Formula & Case & Theory & Remark & Result \\
\hline
N adsorbed on clean Al(111), coverage 1.2 nm⁻² & lateral cell area of 0.83 nm² & r²SCAN+rVV10 & a rebuilt layer, which a real surface needn't reach; from a provisional projection & ICOHP_avg,before of retained Al–Al back bonds for surface Al that ends up bonded to 1 added N -1.83 eV; mean ICOHP of the intact Al–Al back bonds after modification, for surface Al bonded to 1 added N -1.72 eV \\
Ru(CH3NC(CH2)NCH3) adsorbed on Ru(10-11) & - & optB88-vdW//rev-vdW-DF2 & the same calculation in rev-vdW-DF2 missed its lab check & ΔE_form (ref. Ru(s), CH4(g), NH3(g), H2(g)) 3.39 eV \\
*C2H6 → *C2H5 + *H on theta-CuAl2(001) (Al-terminated) & - & optB88-vdW//rev-vdW-DF2 & not checked against measurements & ΔE of reaction with adsorbates at infinite separation 0.17 eV \\
(Ca, Si) co-doped layered hexagonal AlN with 8.33% Ca and 8.33% Si on the cation sites, layers held flat & in-plane cell vectors of the wurtzite phase's (0001) plane scaled by +1% biaxial strain, one special quasi-random Al40Ca4Si4N48 cell & HSE06 on r²SCAN+rVV10 geometries & not checked against measurements & energy of the highest occupied state measured from the wurtzite film's, with the anions as the common reference 0.78 eV; lowest unoccupied level with respect to that of the wurtzite film, using the anions for alignment 0.73 eV \\
In-Ga-O in the amorphous phase (In:Ga at. ratio 2:1) & H atom (of a hydroxyl; nearest O at 1.012 and 1.59 Å; its O has In at 2.20 Å (which has 5 O), In at 2.23 Å (6 O), In at 2.25 Å (6 O)) at an O vacancy holding two H (charge +2; as one H on metal and a hydroxyl; the missing O was bonded to 4 In; nearest metals In at 2.1 Å, In at 2.2 Å, In at 2.3 Å, In at 2.6 Å and In at 3.6 Å) & LAK on r²SCAN geometries & such values missed their lab check, which had only other elements; a learned potential made the glass & ²H QCC (C_Q) 0.164 MHz; η_Q 0.10 \\
single interstitial Sn atom in a-AlN & defect charge +1, ensemble average over cells & r2SCAN & a learned potential made the glass & q_Bader(Sn) at the starting point of migration 0.44 e; total magnetic moment in the initial state of migration 1 Bohr magnetons; distance between Sn and the closest neighboring atom in the initial configuration for migration 2.12 Å; glass strain energy at the initial minimum of the migration path 3.09 eV \\
Sn on Ga's site with added H near the interface of amorphous HfO2 on amorphous InGaZnO4 & 2.9 Å into the amorphous InGaZnO4 from interface 1 & HISS & one site in one model; not checked against measurements & dissociation energy for release of a free H atom, E_F = E_VBM of a-InGaZnO4 6.06 eV; binding energy with respect to atomic H (positive = exothermic binding) at E_F = E_V + E_g/2 of amorphous InGaZnO4 4.29 eV; H binding energy with E_F at the conduction band edge of a-InGaZnO4 (free-atom reference, positive = bound) 2.51 eV \\
Si-N bond scission by aqueous HF in Si(NH2)2F-NH2 (a model cluster for Si3N4) & 1 M etchant, 3 more waters treated explicitly, associative channel, distinct from the lowest-lying path found & r²SCAN-D4/SMD//B3LYP-D4 & this method missed its lab check; ωB97M-V's Si-N barriers are far below those from measured etch rates & Gibbs energy of activation at 25 °C taken as the largest increase from the reactants or any preceding minimum 45.7 kJ mol⁻¹ \\
first intermediate in the aqueous cleavage of the Si-O bond of SiF3-OSi(CH3)3 (a cluster model of a silylated oxide or low-k film) by F⁻ & 3 further explicit waters, etchant at 1 mol/L, associative path; at this point: adduct & B3LYP-D4/C-PCM & - & Si-O bond distance (bond to the leaving group) 1.642 Å \\
a-Si3N4 with 4.3 NH2/nm² and 4.3 NH/nm² & reaction Hhfac → hfac* + H* (by O-H scission, opening one of the surface's Si-N bonds; Hhfac = hexafluoroacetylacetone (enol)), lateral cell area: 1.16 nm² & optB88-vdW//r²SCAN+rVV10 & not checked against measurements; its edge-sharing tetrahedra may be unusually reactive; one patch of a glass that a learned potential made; the slab has a lower form & ΔE_rxn (separated reactants → adsorbed products) -0.96 eV \\
a-In-Ga-Zn-O (In:Ga:Zn = 4:1:1) containing an H_i defect & 174-atom cell, configuration 1 & r²SCAN + transition-state theory & a learned potential made the glass; not checked against measurements & H/D diffusivity ratio, D_H/D_D, at 100 °C 2.5; H/D diffusivity ratio, D_H/D_D, at 200 °C 2.0; H/D diffusivity ratio, D_H/D_D, at 300 °C 1.7; H/D diffusivity ratio, D_H/D_D, at 400 °C 1.6 \\
the gas-phase ion-pair formation e⁻ + B(OiPr) → B⁻ + OiPr⁺ (rearranged) + e⁻ & - & CCSD(T)//ωB97X-D3(BJ) & not checked against measurements & thermochemical onset at 0 K 11.70 eV \\